compound & method & remark & dissociation energy at 0 K [eV] \\
\hline
formation of the Cl⁺ fragment ion from gaseous ReO$_{3}$Cl⁺ by neutral loss of ReO$_{3}$ & ωB97M-V//ωB97X-D3(BJ) & not checked against measurements & 5.12 \\